Calculated properties

Q: What does DFT (r2SCAN) give for K4FeTe3 in P1 (remark: the magnetic order is undecided)?
A: The largest atomic moment is 3.43 μB, the magnetisation is 0.04 T, the size of the spin polarisation at Fermi level is 100 % and the lead of parallel spins over the best other order is -7 meV per magnetic atom.

Task: estimate the DFT (r2SCAN) result for CaCoCrWSe$_{6}$ in No. 156.
Answer: formation energy -0.75 eV/atom

Task: estimate the DFT (r2SCAN) result for the (110) surface plane of GaAs (gallium monoarsenide).
Answer: surface energy 0.72 J/m2
As measured, it has a surface energy of 0.87 J/m² ((110) face, fracture energy, fracture experiments).

Q: What does DFT (r2SCAN) give for the (20-21) surface plane of HfMnSi in No. 189?
A: The surface energy is 2.11 J/m2.

Q: What does DFT (r2SCAN) give for Ti$_{3}$SnN in No. 221?
A: The volume is 14.9 Å³/atom.

Q: What does AFQMC on cohesion (against r2SCAN+rVV10) give for beta-stannous selenide?
A: The correction by AFQMC to the cohesive energy is -0.05 eV per atom.

Task: estimate the DFT (r2SCAN) result for Sr$_{3}$YFeN$_{4}$ in No. 2.
Answer: formation energy -0.84 eV/atom

Task: estimate the PET-MAD, harmonic, on a structure that the potential relaxed and DFT didn't result for Mo$_{4}$RhB$_{4}$ in No. 12.
Answer: lowest optical phonon at Γ (negative if imaginary) by a learned potential 93 cm⁻¹, highest phonon at Γ without the LO shift by a learned potential 673 cm⁻¹, lowest phonon among the waves that double the cell (negative if imaginary) by a learned potential 49 cm⁻¹, most imaginary phonon (negative, or 0 if there is none) by a learned potential 0 cm⁻¹, top of the phonon spectrum by a learned potential 677 cm⁻¹ and mean phonon frequency by a learned potential 342 cm⁻¹